Relaxed structures from a DFT study of C on Al's site next to Si on Al's site in Al2O3 (R-3c)

They can include metastable forms and reference structures, such as a clean host or a free molecule. Learned potentials proposed many of the starting structures, and made any amorphous part.

A periodic cell (Al74CO114Si, charge +1, net moment 1 μB), relaxed in DD-r2SCAN (32.2% exact exchange):
190
Lattice="4.7188 10.8976 -4.2966 7.0782 -9.5354 -4.2966 -11.797 -1.3622 -4.2966" pbc="T T T"
O -0.703 -1.472 -11.822
O 1.663 0.115 -11.83
O -0.904 1.37 -11.816
Al 0.005 0.006 -10.979
Al -0.004 -2.734 -10.498
Al -2.363 1.366 -10.508
Al 2.363 1.375 -10.473
O -1.641 -5.347 -9.665
O -3.814 -4.073 -9.662
O 0.905 -4.111 -9.668
O 3.07 -2.852 -9.658
O -1.637 -2.836 -9.666
O 0.728 -1.251 -9.673
O 5.441 -1.254 -9.661
O -3.967 -1.235 -9.712
O -1.441 0.008 -9.672
O 3.271 0 -9.661
O -4.02 1.251 -9.675
O 0.725 1.256 -9.668
O 5.442 1.252 -9.661
O -1.644 2.845 -9.669
O 3.071 2.852 -9.658
O -3.812 4.094 -9.664
O 0.896 4.111 -9.668
O -1.653 5.37 -9.664
Al -0.01 -5.464 -8.833
Al -4.714 -5.44 -8.831
Al -2.355 -1.356 -8.84
Al 2.356 -1.37 -8.824
Al 7.085 -1.361 -8.824
Al -4.731 2.725 -8.831
Al -0.006 2.735 -8.834
Al 4.712 2.73 -8.824
Al -2.394 6.789 -8.786
Al -4.724 -8.158 -8.354
Al -4.71 0.001 -8.389
Al 0.002 0.002 -8.351
Al -2.372 4.074 -8.354
Al -2.364 -4.071 -8.349
Al 2.35 -4.097 -8.348
Al 4.718 0 -8.343
Al 9.45 -0.003 -8.348
Al 2.354 4.099 -8.348
Al -4.738 8.13 -8.306
O -5.622 -1.37 -7.687
O -0.916 -9.503 -7.48
O -3.087 -8.269 -7.511
O -5.449 -6.68 -7.522
O -0.748 -6.686 -7.51
O 1.435 -5.468 -7.525
O -3.29 -5.422 -7.508
O -5.473 -4.16 -7.497
O -0.726 -4.194 -7.517
O 3.995 -4.211 -7.529
O -3.098 -2.599 -7.519
O 1.631 -2.617 -7.524
O 6.349 -2.608 -7.509
O -0.913 -1.36 -7.521
O 3.803 -1.368 -7.53
O 8.527 -1.365 -7.524
O -3.084 -0.112 -7.527
O 1.644 -0.109 -7.509
O 6.359 -0.109 -7.53
O -5.459 1.428 -7.497
O -0.726 1.474 -7.519
O 3.991 1.476 -7.53
O 8.726 1.479 -7.529
O -3.289 2.708 -7.522
O 1.432 2.731 -7.529
O 6.16 2.716 -7.509
O -5.458 3.948 -7.508
O -0.737 3.981 -7.52
O 3.995 3.981 -7.524
O 8.716 3.977 -7.519
O -3.094 5.548 -7.511
O -7.804 5.555 -7.517
O 1.624 5.576 -7.525
O -5.634 6.783 -7.51
O -0.933 6.832 -7.533
O -3.111 8.045 -7.48
Al -7.085 -6.804 -6.686
Al -2.387 -6.788 -6.666
Al 2.361 -6.82 -6.682
Al 0.002 -2.72 -6.683
Al 4.704 -2.727 -6.701
Al 9.431 -2.724 -6.683
Al -4.785 -2.633 -6.741
Al -7.126 1.259 -6.741
Al -2.364 1.353 -6.686
Al 2.363 1.374 -6.701
Al 7.085 1.351 -6.701
Al -4.727 5.414 -6.666
Al 4.72 5.443 -6.683
Al -0.009 5.45 -6.682
Al -2.361 9.535 -6.657
Al 2.367 -9.546 -6.177
Al -4.741 -5.411 -6.207
Al -0.008 -5.442 -6.201
Al 4.723 -5.449 -6.211
Al -2.368 -1.368 -6.217
Al 2.38 -1.362 -6.199
Al 7.066 -1.344 -6.199
Al -9.43 2.72 -6.217
Al -4.742 2.687 -6.207
Al -0.004 2.72 -6.211
Al 4.707 2.705 -6.199
Al -2.374 6.808 -6.177
Al 2.368 6.813 -6.201
Al 7.077 6.82 -6.217
O 3.083 -8.068 -5.371
O 0.911 -6.817 -5.377
O 5.644 -6.811 -5.373
O 3.085 -5.569 -5.375
O 7.81 -5.558 -5.367
O -1.655 -5.541 -5.371
O 0.72 -3.977 -5.369
O 5.451 -3.956 -5.379
O -8.694 -3.946 -5.381
O -4.079 -3.916 -5.354
O 3.272 -2.76 -5.415
O -1.453 -2.718 -5.369
O -4.035 -1.469 -5.381
O 0.738 -1.473 -5.365
O 5.412 -1.394 -5.357
O -1.641 0.101 -5.367
O 3.164 0.095 -5.357
O -8.509 1.327 -5.381
O -3.826 1.333 -5.368
O 0.925 1.343 -5.379
O 5.578 1.298 -5.357
O -6.368 2.512 -5.354
O -1.644 2.603 -5.373
O 3.051 2.631 -5.415
O -4.01 4.17 -5.371
O 0.712 4.198 -5.375
O 5.433 4.183 -5.365
O -1.452 5.449 -5.371
O 3.273 5.45 -5.369
O 0.718 6.705 -5.377
O 5.45 6.702 -5.369
O 3.106 8.288 -5.371
O 0.933 9.534 -5.361
O -6.355 -2.517 -5.337
O -8.441 -1.413 -5.337
O -6.442 -0.158 -5.337
C -7.079 -1.363 -5.121
Al 4.73 -8.175 -4.537
Al -2.369 -4.072 -4.536
Al 2.362 -4.095 -4.544
Al -9.441 0.04 -4.49
Al -4.684 -0.019 -4.49
Al 0.004 -0.01 -4.534
Al -2.368 4.077 -4.537
Al 2.35 4.087 -4.544
Al 4.735 8.173 -4.536
Si 4.718 0 -4.361
Al 2.359 -6.816 -4.054
Al 0.014 -2.729 -4.052
Al 4.714 -2.734 -4.093
Al -2.345 1.358 -4.057
Al 2.353 1.369 -4.093
Al -0.005 5.45 -4.054
Al 4.706 5.437 -4.052
Al -4.674 -2.719 -4.009
Al -7.107 1.399 -4.009
O 3.983 -1.259 -3.391
O 3.995 1.265 -3.391
O 1.636 -5.342 -3.224
O -0.911 -4.087 -3.221
O 3.804 -4.086 -3.23
O -3.059 -2.822 -3.213
O 1.656 -2.83 -3.222
O -5.414 -1.267 -3.183
O -0.692 -1.252 -3.211
O -3.26 -0.005 -3.215
O 1.491 0.007 -3.2
O -5.452 1.225 -3.237
O -0.702 1.246 -3.225
O -3.082 2.821 -3.223
O 1.637 2.834 -3.23
O -0.915 4.083 -3.223
O 3.798 4.066 -3.222
O 1.633 5.339 -3.224
Al -2.327 -1.351 -2.37
Al 2.471 -1.352 -2.444
Al 0.008 2.725 -2.39
Al 0.042 -0.001 -1.91
O 1.006 -1.322 -1.057
O -1.608 -0.109 -1.074
O 0.756 1.469 -1.071

A periodic cell (Al74CO114Si), relaxed in DD-r2SCAN (32.2% exact exchange):
190
Lattice="4.7188 10.8976 -4.2966 7.0782 -9.5354 -4.2966 -11.797 -1.3622 -4.2966" pbc="T T T"
O -0.708 -1.474 -11.818
O 1.649 0.118 -11.821
O -0.91 1.37 -11.815
Al 0.004 0.007 -10.978
Al -0.005 -2.736 -10.5
Al -2.368 1.364 -10.509
Al 2.367 1.374 -10.458
O -1.645 -5.344 -9.666
O -3.818 -4.071 -9.663
O 0.901 -4.112 -9.669
O -1.64 -2.835 -9.665
O 0.721 -1.255 -9.671
O 5.457 -1.263 -9.685
O -3.971 -1.235 -9.718
O -1.445 0.007 -9.672
O 3.256 -0.009 -9.685
O -4.023 1.25 -9.677
O 0.719 1.257 -9.662
O 5.442 1.27 -9.685
O -1.644 2.841 -9.669
O -3.814 4.089 -9.67
O 0.891 4.117 -9.665
O -1.652 5.361 -9.665
O 3.064 -2.873 -9.644
O 3.057 2.869 -9.644
Al -0.013 -5.46 -8.832
Al -4.714 -5.437 -8.831
Al -2.362 -1.357 -8.84
Al 2.363 -1.365 -8.839
Al 7.078 -1.358 -8.839
Al -4.733 2.723 -8.831
Al -0.004 2.737 -8.834
Al 4.714 2.721 -8.839
Al -2.393 6.782 -8.78
Al 4.718 -0.001 -8.461
Al -4.732 -8.154 -8.353
Al -4.713 0.002 -8.393
Al 0.001 0.001 -8.352
Al -2.371 4.066 -8.353
Al -2.371 -4.065 -8.345
Al 2.349 -4.095 -8.348
Al 9.449 -0.006 -8.348
Al 2.357 4.099 -8.348
Al -4.747 8.137 -8.318
O -5.625 -1.363 -7.691
O 3.805 -1.363 -7.551
O 6.355 -0.11 -7.551
O 3.995 1.472 -7.551
O -3.12 -8.253 -7.509
O -5.455 -6.674 -7.525
O -0.747 -6.674 -7.514
O 1.436 -5.462 -7.521
O -3.293 -5.42 -7.509
O -5.475 -4.156 -7.492
O -0.729 -4.186 -7.517
O 3.997 -4.21 -7.528
O -3.109 -2.597 -7.518
O 1.628 -2.616 -7.523
O 6.351 -2.611 -7.51
O -0.916 -1.361 -7.522
O 8.528 -1.369 -7.523
O -3.084 -0.11 -7.533
O 1.64 -0.109 -7.51
O -5.462 1.423 -7.492
O -0.727 1.472 -7.519
O 8.724 1.48 -7.528
O -3.29 2.699 -7.525
O 1.433 2.729 -7.528
O 6.163 2.719 -7.51
O -5.458 3.945 -7.51
O -0.733 3.976 -7.519
O 3.998 3.983 -7.523
O 8.716 3.979 -7.518
O -7.809 5.549 -7.517
O -3.091 5.511 -7.509
O 1.629 5.573 -7.521
O -5.645 6.777 -7.514
O -0.928 6.818 -7.525
O -0.979 -9.395 -7.438
O -3.172 7.936 -7.438
Al -2.36 9.535 -6.997
Al -7.087 -6.802 -6.685
Al -2.389 -6.792 -6.67
Al 2.362 -6.819 -6.681
Al 0.003 -2.716 -6.681
Al 4.703 -2.713 -6.712
Al 9.428 -2.726 -6.681
Al -4.819 -2.617 -6.714
Al -7.122 1.222 -6.714
Al 7.075 1.343 -6.712
Al -2.365 1.35 -6.685
Al 2.376 1.369 -6.712
Al -4.722 5.414 -6.67
Al -0.009 5.449 -6.681
Al 4.724 5.441 -6.681
Al 2.365 -9.55 -6.162
Al -4.741 -5.406 -6.206
Al -0.008 -5.44 -6.203
Al 4.724 -5.444 -6.212
Al -2.371 -1.371 -6.22
Al 2.384 -1.36 -6.213
Al 7.062 -1.342 -6.213
Al -9.426 2.718 -6.22
Al -4.746 2.684 -6.206
Al 0.001 2.716 -6.212
Al 4.708 2.7 -6.213
Al -2.375 6.812 -6.162
Al 2.371 6.812 -6.203
Al 7.076 6.824 -6.22
O 3.088 -8.063 -5.366
O 0.912 -6.809 -5.375
O 5.641 -6.809 -5.372
O 3.087 -5.564 -5.375
O 7.807 -5.553 -5.373
O -1.653 -5.536 -5.372
O -8.693 -3.959 -5.387
O 0.723 -3.974 -5.368
O 5.453 -3.953 -5.38
O -4.064 -3.923 -5.352
O 3.275 -2.755 -5.422
O -1.447 -2.715 -5.369
O -4.023 -1.463 -5.387
O 0.742 -1.471 -5.367
O 5.413 -1.393 -5.362
O -1.635 0.101 -5.373
O 3.165 0.094 -5.362
O -8.52 1.334 -5.387
O -3.818 1.337 -5.368
O 0.928 1.34 -5.38
O 5.577 1.298 -5.362
O -6.368 2.528 -5.352
O -1.639 2.604 -5.372
O 3.054 2.627 -5.422
O -4.013 4.162 -5.368
O 0.715 4.194 -5.375
O 5.433 4.178 -5.367
O -1.449 5.443 -5.366
O 3.274 5.446 -5.369
O 0.725 6.701 -5.375
O 5.449 6.696 -5.369
O 3.11 8.285 -5.372
O -6.321 -2.535 -5.272
O -8.472 -1.433 -5.273
O -6.442 -0.12 -5.272
O 0.955 9.539 -5.348
C -7.079 -1.363 -4.8
Al 4.731 -8.177 -4.537
Al -2.363 -4.07 -4.536
Al 2.365 -4.088 -4.544
Al -9.446 0.043 -4.484
Al -4.678 -0.015 -4.484
Al 0.007 -0.011 -4.535
Al -2.369 4.077 -4.537
Al 2.355 4.082 -4.544
Al 4.734 8.167 -4.536
Si 4.718 -0.001 -4.361
Al 2.359 -6.814 -4.055
Al 4.717 -2.732 -4.097
Al -2.337 1.363 -4.057
Al 2.353 1.366 -4.097
Al -0.003 5.449 -4.056
Al -4.675 -2.73 -4.022
Al 0.024 -2.726 -4.048
Al -7.096 1.403 -4.022
Al 4.705 5.428 -4.048
O 3.991 -1.26 -3.394
O 3.991 1.259 -3.394
O 1.638 -5.339 -3.225
O -0.902 -4.088 -3.22
O 3.806 -4.086 -3.236
O -3.048 -2.828 -3.217
O 1.665 -2.821 -3.221
O -0.689 -1.251 -3.213
O -3.229 0.016 -3.212
O 1.497 0.007 -3.196
O -5.442 1.236 -3.228
O -0.694 1.249 -3.229
O -3.078 2.826 -3.222
O 1.636 2.833 -3.236
O -0.913 4.083 -3.222
O 3.802 4.055 -3.221
O 1.635 5.336 -3.225
O -5.288 -1.267 -3.141
Al -2.329 -1.347 -2.373
Al 2.502 -1.33 -2.417
Al 0.012 2.726 -2.388
Al 0.047 -0.003 -1.91
O 0.993 -1.331 -1.056
O -1.599 -0.107 -1.071
O 0.75 1.473 -1.071

A periodic cell (Al74CO114Si, charge +1, net moment 1 μB), relaxed in r2SCAN:
190
Lattice="4.7594 10.9914 -4.332 7.1392 -9.6175 -4.332 -11.8986 -1.3739 -4.332" pbc="T T T"
O -0.708 -1.484 -11.919
O 1.678 0.117 -11.928
O -0.911 1.382 -11.914
Al 0.005 0.006 -11.072
Al -0.004 -2.758 -10.583
Al -2.382 1.379 -10.593
Al 2.384 1.387 -10.557
O 0.734 -1.262 -9.754
O -4 -1.245 -9.793
O -1.452 0.008 -9.752
O -4.053 1.262 -9.755
O -1.655 -5.393 -9.746
O -3.846 -4.109 -9.741
O 0.913 -4.146 -9.748
O -1.651 -2.86 -9.746
O 3.097 -2.878 -9.737
O 5.488 -1.264 -9.741
O 3.3 0.001 -9.741
O 0.731 1.267 -9.748
O 5.489 1.263 -9.741
O -1.658 2.871 -9.749
O 3.098 2.878 -9.737
O -3.845 4.129 -9.744
O 0.905 4.147 -9.748
O -1.667 5.416 -9.744
Al -4.753 -5.487 -8.906
Al -0.01 -5.51 -8.908
Al -2.375 -1.367 -8.916
Al 2.377 -1.381 -8.899
Al 7.146 -1.372 -8.899
Al -4.771 2.749 -8.906
Al -0.005 2.76 -8.909
Al 4.754 2.753 -8.899
Al -2.416 6.846 -8.859
Al -4.75 0.002 -8.458
Al -4.765 -8.228 -8.421
Al -2.384 -4.106 -8.416
Al 2.37 -4.132 -8.415
Al 0.003 0.003 -8.418
Al 4.759 0 -8.411
Al 9.532 -0.003 -8.415
Al -2.392 4.109 -8.421
Al 2.375 4.134 -8.415
Al -4.78 8.199 -8.371
O -5.669 -1.379 -7.75
O -3.113 -8.34 -7.574
O -5.496 -6.737 -7.585
O -0.754 -6.743 -7.571
O -3.318 -5.468 -7.57
O 1.448 -5.515 -7.587
O -5.519 -4.195 -7.558
O -0.732 -4.229 -7.58
O 4.03 -4.248 -7.592
O -3.124 -2.621 -7.581
O 1.645 -2.639 -7.587
O 6.404 -2.63 -7.571
O -0.92 -1.372 -7.583
O 3.836 -1.379 -7.592
O 8.601 -1.377 -7.587
O -3.11 -0.112 -7.59
O 1.659 -0.11 -7.571
O 6.415 -0.11 -7.592
O -5.507 1.44 -7.558
O -0.732 1.487 -7.582
O 4.026 1.489 -7.592
O 8.802 1.493 -7.592
O -3.318 2.731 -7.585
O 6.214 2.74 -7.571
O 1.445 2.755 -7.592
O -5.505 3.982 -7.57
O -0.742 4.016 -7.582
O 4.03 4.016 -7.587
O 8.792 4.011 -7.582
O -7.871 5.603 -7.58
O -3.121 5.595 -7.574
O 1.639 5.625 -7.587
O -5.683 6.84 -7.571
O -0.941 6.891 -7.596
O -0.925 -9.581 -7.54
O -3.139 8.112 -7.54
Al 4.745 -2.75 -6.759
Al -4.825 -2.654 -6.799
Al -7.188 1.271 -6.799
Al 2.384 1.387 -6.759
Al 7.147 1.363 -6.759
Al -7.146 -6.862 -6.744
Al 2.382 -6.878 -6.74
Al -2.407 -6.846 -6.723
Al 0.003 -2.743 -6.741
Al 9.512 -2.748 -6.741
Al -2.384 1.365 -6.744
Al -4.767 5.46 -6.723
Al -0.009 5.498 -6.74
Al 4.762 5.49 -6.741
Al -2.38 9.617 -6.718
Al -4.782 -5.456 -6.256
Al -0.007 -5.488 -6.251
Al 4.764 -5.496 -6.261
Al -2.388 -1.379 -6.267
Al -9.511 2.744 -6.267
Al -4.783 2.709 -6.256
Al -0.004 2.743 -6.261
Al 2.389 6.871 -6.251
Al 7.138 6.879 -6.267
Al 2.388 -9.628 -6.225
Al 2.401 -1.374 -6.248
Al 7.128 -1.355 -6.248
Al 4.748 2.729 -6.248
Al -2.394 6.867 -6.225
O 3.301 -2.784 -5.461
O 3.077 2.654 -5.461
O 3.111 -8.137 -5.416
O 0.919 -6.876 -5.422
O 5.694 -6.87 -5.417
O -1.668 -5.588 -5.416
O 3.112 -5.617 -5.42
O 7.878 -5.605 -5.412
O -8.769 -3.98 -5.426
O 0.727 -4.011 -5.414
O 5.499 -3.991 -5.423
O -4.113 -3.949 -5.398
O -1.464 -2.741 -5.414
O -6.409 -2.541 -5.383
O -4.068 -1.482 -5.426
O 0.744 -1.485 -5.409
O -8.515 -1.423 -5.383
O 5.461 -1.409 -5.401
O -6.495 -0.158 -5.383
O -1.655 0.102 -5.412
O 3.188 0.096 -5.401
O -8.581 1.34 -5.426
O -3.858 1.344 -5.412
O 5.628 1.312 -5.401
O 0.933 1.355 -5.423
O -6.423 2.535 -5.398
O -1.658 2.625 -5.417
O -4.045 4.206 -5.416
O 0.718 4.234 -5.42
O 5.48 4.219 -5.409
O -1.464 5.496 -5.416
O 3.301 5.497 -5.414
O 0.725 6.763 -5.422
O 5.497 6.76 -5.414
O 3.133 8.36 -5.416
O 0.943 9.617 -5.405
C -7.14 -1.374 -5.156
Al 4.771 -8.246 -4.577
Al -2.388 -4.107 -4.576
Al 2.383 -4.13 -4.584
Al 0.004 -0.011 -4.574
Al -2.388 4.112 -4.577
Al 2.37 4.122 -4.584
Al 4.775 8.242 -4.576
Al -9.522 0.043 -4.528
Al -4.722 -0.02 -4.528
Si 4.759 0 -4.394
Al 2.38 -6.874 -4.086
Al 0.016 -2.752 -4.084
Al 4.756 -2.758 -4.126
Al -2.364 1.37 -4.089
Al 2.372 1.381 -4.126
Al -0.005 5.497 -4.086
Al 4.747 5.484 -4.084
Al -4.712 -2.743 -4.04
Al -7.168 1.413 -4.04
O 4.019 -1.271 -3.418
O 4.028 1.276 -3.418
O 1.651 -5.388 -3.251
O 3.837 -4.121 -3.258
O -5.498 1.236 -3.264
O -0.707 1.257 -3.253
O -3.108 2.845 -3.25
O 1.652 2.859 -3.258
O 1.647 5.385 -3.251
O -0.918 -4.122 -3.248
O 1.671 -2.854 -3.249
O -3.083 -2.846 -3.239
O -5.456 -1.279 -3.208
O -0.697 -1.263 -3.238
O -3.287 -0.004 -3.242
O 1.505 0.007 -3.226
O -0.923 4.119 -3.25
O 3.831 4.101 -3.249
Al 2.493 -1.365 -2.467
Al -2.346 -1.362 -2.391
Al 0.009 2.749 -2.412
Al 0.045 -0.001 -1.924
O 1.015 -1.334 -1.066
O -1.621 -0.11 -1.084
O 0.764 1.482 -1.08

A periodic cell (Al74CO114Si), relaxed in r2SCAN:
190
Lattice="4.7594 10.9914 -4.332 7.1392 -9.6175 -4.332 -11.8986 -1.3739 -4.332" pbc="T T T"
O -0.714 -1.487 -11.915
O 1.664 0.12 -11.919
O -0.917 1.382 -11.913
Al 0.005 0.007 -11.07
Al -0.005 -2.759 -10.585
Al -2.387 1.376 -10.594
Al 2.389 1.386 -10.542
O 0.728 -1.265 -9.751
O 5.504 -1.274 -9.763
O -4.004 -1.245 -9.799
O -1.456 0.007 -9.752
O 3.284 -0.008 -9.763
O -4.056 1.261 -9.756
O 5.49 1.282 -9.763
O -3.847 4.124 -9.75
O -1.659 -5.39 -9.746
O -3.849 -4.106 -9.743
O 0.909 -4.147 -9.749
O -1.653 -2.86 -9.745
O 3.091 -2.898 -9.724
O 0.726 1.268 -9.742
O -1.658 2.866 -9.749
O 3.084 2.894 -9.724
O 0.9 4.153 -9.745
O -1.666 5.407 -9.745
Al -4.753 -5.484 -8.907
Al -0.013 -5.506 -8.907
Al -2.382 -1.368 -8.916
Al 2.384 -1.377 -8.913
Al 7.139 -1.369 -8.913
Al -4.773 2.748 -8.907
Al 4.755 2.745 -8.913
Al -0.004 2.761 -8.909
Al -2.415 6.839 -8.855
Al -4.752 0.004 -8.461
Al 4.759 0 -8.529
Al -4.772 -8.224 -8.42
Al -2.391 -4.1 -8.412
Al 2.369 -4.13 -8.415
Al 0.002 0.001 -8.419
Al 9.531 -0.005 -8.415
Al -2.391 4.1 -8.42
Al 2.378 4.134 -8.415
Al -4.789 8.207 -8.386
O -5.672 -1.372 -7.753
O -3.146 -8.324 -7.572
O -5.501 -6.732 -7.588
O -0.752 -6.731 -7.575
O -3.32 -5.467 -7.572
O 1.449 -5.508 -7.583
O -5.521 -4.192 -7.553
O -0.734 -4.222 -7.579
O 4.032 -4.247 -7.59
O -3.135 -2.618 -7.58
O 1.643 -2.638 -7.586
O 6.407 -2.634 -7.572
O -0.923 -1.372 -7.584
O 3.838 -1.374 -7.613
O 8.602 -1.381 -7.586
O -3.111 -0.111 -7.595
O 1.655 -0.11 -7.572
O 6.41 -0.111 -7.613
O -5.508 1.436 -7.553
O -0.733 1.485 -7.581
O 4.03 1.485 -7.613
O 8.801 1.493 -7.59
O -3.318 2.723 -7.588
O 6.217 2.743 -7.572
O 1.446 2.753 -7.59
O -5.504 3.979 -7.572
O -0.739 4.01 -7.581
O 4.033 4.018 -7.586
O 8.792 4.013 -7.581
O -7.875 5.597 -7.579
O -3.117 5.559 -7.572
O 1.644 5.621 -7.583
O -5.693 6.836 -7.575
O -0.936 6.877 -7.587
O -0.987 -9.475 -7.499
O -3.2 8.004 -7.499
Al -2.38 9.617 -7.06
Al 4.744 -2.737 -6.77
Al -4.859 -2.639 -6.772
Al -7.184 1.233 -6.772
Al 2.397 1.382 -6.77
Al 7.137 1.355 -6.77
Al -7.147 -6.86 -6.743
Al -2.409 -6.85 -6.727
Al 2.383 -6.878 -6.738
Al 0.003 -2.739 -6.738
Al 9.51 -2.749 -6.738
Al -2.385 1.362 -6.743
Al -4.762 5.46 -6.727
Al -0.009 5.496 -6.738
Al 4.765 5.488 -6.738
Al -4.781 -5.452 -6.256
Al -0.007 -5.486 -6.253
Al 4.765 -5.491 -6.262
Al -2.391 -1.382 -6.27
Al 2.405 -1.371 -6.262
Al 7.124 -1.353 -6.262
Al -9.506 2.742 -6.27
Al -4.787 2.707 -6.256
Al 0.001 2.74 -6.262
Al 4.749 2.724 -6.262
Al 2.392 6.871 -6.253
Al 7.138 6.883 -6.27
Al 2.385 -9.632 -6.21
Al -2.395 6.872 -6.21
O 3.303 -2.779 -5.467
O 3.081 2.65 -5.467
O 3.115 -8.133 -5.41
O 0.92 -6.868 -5.419
O 5.691 -6.867 -5.417
O -1.666 -5.584 -5.417
O 3.114 -5.612 -5.42
O 7.875 -5.601 -5.418
O -8.768 -3.993 -5.432
O -4.097 -3.958 -5.396
O 0.73 -4.008 -5.413
O 5.5 -3.988 -5.424
O -1.459 -2.739 -5.414
O -4.057 -1.476 -5.432
O 0.748 -1.483 -5.411
O 5.462 -1.408 -5.406
O -1.649 0.102 -5.418
O 3.189 0.095 -5.406
O -8.592 1.346 -5.432
O -3.85 1.349 -5.413
O 5.627 1.312 -5.406
O 0.936 1.352 -5.424
O -6.423 2.552 -5.396
O -1.653 2.627 -5.417
O -4.047 4.199 -5.413
O 0.722 4.231 -5.42
O 5.481 4.215 -5.411
O -1.461 5.49 -5.41
O 3.303 5.494 -5.413
O 0.731 6.758 -5.419
O 5.497 6.754 -5.414
O 3.137 8.356 -5.417
O 0.964 9.621 -5.392
O -6.371 -2.565 -5.322
O -8.554 -1.444 -5.322
O -6.492 -0.113 -5.322
C -7.139 -1.374 -4.834
Al 4.773 -8.247 -4.577
Al -2.382 -4.106 -4.575
Al 2.386 -4.123 -4.584
Al 0.007 -0.012 -4.575
Al -2.39 4.112 -4.577
Al 2.375 4.117 -4.584
Al 4.775 8.237 -4.575
Al -9.528 0.045 -4.523
Al -4.716 -0.015 -4.523
Si 4.759 0 -4.394
Al 2.38 -6.872 -4.087
Al -4.713 -2.755 -4.054
Al 4.759 -2.756 -4.129
Al 0.025 -2.749 -4.08
Al -7.156 1.418 -4.054
Al -2.356 1.375 -4.088
Al 2.373 1.378 -4.129
Al -0.002 5.496 -4.087
Al 4.746 5.474 -4.08
O 4.027 -1.272 -3.421
O 4.024 1.269 -3.421
O 1.653 -5.385 -3.252
O 3.839 -4.121 -3.263
O -5.488 1.247 -3.255
O -0.699 1.26 -3.256
O 1.651 2.857 -3.263
O 1.65 5.382 -3.252
O -0.909 -4.123 -3.247
O -3.073 -2.853 -3.243
O 1.68 -2.846 -3.248
O -5.332 -1.278 -3.167
O -0.694 -1.261 -3.24
O -3.256 0.016 -3.24
O 1.51 0.007 -3.221
O -3.104 2.851 -3.249
O -0.92 4.118 -3.249
O 3.835 4.09 -3.248
Al -2.348 -1.358 -2.395
Al 2.524 -1.342 -2.44
Al 0.013 2.749 -2.411
Al 0.049 -0.003 -1.924
O 1.001 -1.343 -1.064
O -1.613 -0.108 -1.081
O 0.756 1.486 -1.081
